Calculated properties

LaPd$_8$Cu$_4$ (C2/m, No. 12), $\mathrm{Au_{Pd}}$ center (12-fold site), 1/16 substitution; DFT (PBEsol); density of states within about 0.4 eV of the Fermi level: 0.684 states/eV per atom
Mg$_7$Sn (I4/mmm, No. 139), $\mathrm{In_{Sn}}$ center, 1/9 substitution; HSE06 hybrid DFT; density of states within about 0.4 eV of the Fermi level: 0.345 states/eV per atom
Hf$_3$GeO$_8$ (P2/m, No. 10), $\mathrm{Y_{Hf}}$ center (site 1 of 2), 1/6 substitution; DFT (PBEsol) (remark: doubtful); net spin moment of the cell: 0.100 μB; largest spin moment on one atom: 0.039 μB
Ba$_2$LaO$_3$ (Immm, No. 71); rev-vdW-DF2 (remark: doubtful: it includes the strain energy of another functional's geometry); energy of formation: -2.90 eV per atom
IrSn (P-3m1), Zr substituting for Sn, 1 in 18; HSE06 hybrid DFT; density of states within about 0.4 eV of the Fermi level: 0.309 states/eV per atom
In4Se3S (P-3m1), neutral Se vacancy (site 2 of 3), 48-atom cell; HSE06+D3(BJ); calculated widest gap near the Fermi level: 1.040 eV; calculated gap between filled and empty levels: 1.040 eV
BaAgSi (P6$_3$/mmc, No. 194), (11$\bar{2}$0) surface plane, 8.7 Å slab; r2SCAN meta-GGA; mean distance to the nearest neighbour: 2.780 Å; distance between the film's outermost nuclei: 6.730 Å; shortest distance between two atoms: 2.471 Å
BaMg$_2$Zn$_2$Ge$_2$ (R$\bar{3}$m, No. 166), (11$\bar{2}$0) surface plane, 11.2 Å slab; r2SCAN meta-GGA; work function: 3.33 eV
Mg2Pd8Zn (P4/mmm), Li substituting for Pd (site 1 of 3), 1 in 32; HSE06 hybrid DFT; substitution energy: -0.62 eV
TaNb$_2$W$_4$Mo (Pmmm, No. 47), neutral $\mathrm{W_{Nb}}$ center, periodic cell with 32 atoms; HSE06 hybrid DFT; density of states within about 0.4 eV of the Fermi level: 0.403 states/eV per atom
HfWTi$_2$O$_8$ (P$\bar{4}$m2, No. 115), $\mathrm{Mo_{W}}$ center, 1/4 substitution; MS-B86bl (remark: doubtful: it includes the strain energy of another functional's geometry); substitution energy: -0.60 eV
Mg$_2$CuAl, film with its surfaces parallel to the (0001) planes, thickness t ≈ 13 Å (ordered-cell indices), Ca substitution at the outermost Mg sites; HISS; calculated band gap: 0.00 eV